Calculations on C_i in diamond cubic Si (charge +1, spin 1/2, about C2v symmetry, nucleus: Si with 1 C at 1.77 Å and 2 Si at 2.29 Å, 1.77 Å from the atom with the most spin) with PBEsol on HSE06 geometries (remark: another electronic state than HSE06's; the isotropic part lacks core polarization) yield a ²⁹Si isotropic hyperfine coupling constant of 8.70 MHz and a b(²⁹Si) (A∥ = a + 2b) of -0.04 MHz.

With DD-PBE0 on HSE06 geometries, we obtain for the F_i–F_i center in 4H-CSi (4H polytype, charge -1, spin 1/2, about Cs symmetry, nucleus: Si with 4 C at 1.85 to 1.89 Å, 4.36 Å from the atom with the most spin, mean of 2 alike) (remark: this charge is never the stable one; the isotropic part lacks core polarization) a ²⁹Si isotropic hyperfine coupling constant of -17.9 MHz and a b(²⁹Si) (A∥ = a + 2b) of -2.21 MHz.